| crystal | symmetry | case | functional | remark | result | expt. |
|---|---|---|---|---|---|---|
| Ba2O9Si2Y2 | P21/c | - | r2SCAN0 | - | calculated band gap 7.29 eV | - |
| MoTaW2 | Fm-3m | - | r2SCAN meta-GGA | - | calculated density 16.47 g cm⁻³; E_hull (compound itself excluded from the hull) 53 meV per atom; cohesive energy (E_coh) 7.45 eV/atom; DOS(EF) 0.42 per eV per atom | - |
| CuNaO4Y2 | P-3m1 | - | HSE06 hybrid DFT | - | formation enthalpy -2.70 eV/atom | - |
| lanthanum tantalate | P2/c | - | an optimally tuned hybrid (PBE-based) | - | tuned short-range exact-exchange mixing parameter 24.5 %; Wannier spread Ω of the orbital used for tuning 1.14 Å² | - |
| LaRuGe | Pnma | - | r2SCAN meta-GGA | - | shear modulus 43 GPa; modulus of elasticity 114 GPa | - |
| Ga9Mn2 | P21/c | - | r2SCAN meta-GGA | - | bulk elastic modulus 63 GPa | - |
| TaP | P63/mmc | - | r2SCAN meta-GGA | - | net spin moment 0.00 μ_B/atom | - |
| Hf7Ni2O12 | I-4m2 | - | r2SCAN meta-GGA | - | shear modulus 77 GPa; modulus of elasticity 204 GPa | - |
| niobium disilicide | Ccce | - | DFT (PBEsol) | - | formation enthalpy -0.65 eV/atom | NbSi2 (P6222): formation enthalpy -138 kJ/mol (298 K) |
| Mg3CdS4 | Pmn21 | - | HSE06 hybrid DFT | - | calculated Eg (direct) 3.85 eV; calculated Eg (with SOC) 3.84 eV; calculated density 2.78 g cm⁻³; E_hull (compound itself excluded from the hull) 10 meV per atom | - |
| AlLi2Mg3Ni2O8 | P-1 | - | r2SCAN+U | - | formation enthalpy -2.43 eV/atom | - |
| GaOs4Sc5 | Cmmm | - | r2SCAN meta-GGA | - | shear modulus 71 GPa; modulus of elasticity 186 GPa | - |
| Al2GeSe | R-3m | - | r2SCAN meta-GGA | - | calculated density 3.46 g cm⁻³; cohesive energy (E_coh) 3.66 eV/atom; DOS(EF) 0.172 per eV per atom | - |
| (10-11)-oriented magnesium carbonate surface | R32 | - | r2SCAN+rVV10 | from the mean of two faces 0.4 eV apart | ionization potential (semilocal DFT) 7.50 eV; EA (semi-local DFT) 1.78 eV | - |
| AsBi7Ni4O24 | P2/c | - | HSE06 hybrid DFT | - | formation enthalpy -0.91 eV/atom | - |
| HfO6Sr2Zr | P21/c | fluorine atom occupying an oxygen lattice site (F_O) | a hydrogen-like model (on r2SCAN's band mass) | a hydrogen-like estimate | dopant donor level below the CBM (HSE06) 0.01 eV; deepest defect level from the nearest band edge (HSE06) 0.01 eV | - |